First-principles data

GeC (space group P3m1), P = 10 GPa | PET-OMat-S (machine-learned potential) (remark: without LO-TO splitting) | ω_max(Γ) 800 cm^-1
NbB₂ (space group P6₃/mmc), constrained to the WB₂ lattice | r2SCAN (remark: doubtful) | Voigt–Reuss–Hill shear modulus 260.0 GPa | modulus of elasticity (Hill average) 632.4 GPa | C11 644.3 GPa | C12 162.8 GPa | Poisson's ratio from the Hill-averaged bulk and shear moduli 0.216 | speed of sound (longitudinal, polycrystalline) 10.17 km/s [experiment: unstrained NbB2 (P6/mmm): Young's modulus 630 GPa]
Fe3CoMn2 (space group C2/m), -1.6% biaxial strain in the (001) plane | PBEsol (remark: doubtful) | unit-cell parameter a 7.670 Å | cell parameter along the b axis 3.380 Å | lattice parameter c 4.933 Å | density 9.184 g/cm³ | mean nearest-neighbor separation 2.407 Å | minimum distance from Fe to its nearest neighbors 2.404 Å
Li3MgRu4Zn4 (space group Cm) | OFR2 (remark: doubtful: it includes the strain energy of another functional's geometry) | formation enthalpy 0.05 eV/atom
Cs₂LiCrBr₆ (space group P3̄m1), ferromagnetic alignment | r2SCAN | calculated band gap 2.07 eV
Sc₃TiSn₂N₂ (space group P3m1) | SevenNet-l3i5 (machine-learned potential) | Voigt–Reuss–Hill shear modulus 52.15 GPa | modulus of elasticity (Hill average) 135.9 GPa | C11 184.5 GPa | C12 91.47 GPa | C13 75.77 GPa | C33 184.1 GPa
Ag5Al2 (space group I4/mmm), at 2.5 GPa | r2SCAN+SOC | D(E) averaged from about 0.2 eV below to about 0.2 eV above EF 0.217 states/eV per atom
Ca₂Ti₂O₅ (space group P4/mmm) | HSE06 | C33 188.8 GPa | C44 42.53 GPa | Poisson's ratio from the Hill-averaged bulk and shear moduli 0.303 | speed of sound (longitudinal, polycrystalline) 8.024 km/s | S-wave velocity of the polycrystalline material 4.269 km/s | Debye temperature ΘD from the average sound velocity 619.5 K